[optB88-vdW//rev-vdW-DF2] HI adsorbed on CH3-precovered Ru(0001) with 6.9 CH3 per nm², 1.02 nm² cell (remark: the same calculation in rev-vdW-DF2 missed its lab check on clean surfaces; an adsorbed state may be short-lived; it binds differently on the clean surface): change in adsorption energy from the clean surface (positive if weaker) = 0.49 eV
[r²SCAN+rVV10//rev-vdW-DF2] SiH3SiH2 adsorbed on Mo(321) precovered with 3.6 N(CH3)2 per nm², 1.11 nm² cell (remark: the same calculation in rev-vdW-DF2 missed its lab check on clean surfaces; an adsorbed state may be short-lived; an adsorbate has partly split): change in adsorption energy from the clean surface (positive if weaker) = 2.82 eV